First-principles data

Within r2SCAN+rVV10 with HSE06 band edges, 1L-GaSe in contact with Pd (111) (remark: this method failed a lab check: a barrier's change between two contacts, against spectra) is found to have an electron barrier of 1.22 eV and a hole barrier of 1.77 eV.

CaNi2P2 in I4/mmm, no. 139 was studied in r²SCAN, where its magnetic moment equals 0.00 μB/atom.